crystal & system & method & lowest Wiberg bond order from Ru to the ligand's phosphoryl O & highest Wiberg bond order from Ru to the ligand's phosphoryl O & WBI(Ru–OH) & smallest Wiberg bond order among the Ru–OH2 bonds & WBI_max(Ru–OH₂) \\
\hline
aqueous-phase [Ru(C2H5O7P2)(OH)(H2O)3]− & octahedral, doublet, ligand bound by 2 phosphoryl O, protonated at alcohol O and phosphoryl O; ligand, in any protonation state: 1-hydroxyethane-1,1-diphosphonate & ωB97M-V/SMD//B3LYP-D4 with no outer waters & 0.33 & 0.48 & 0.69 & 0.30 & 0.34 \\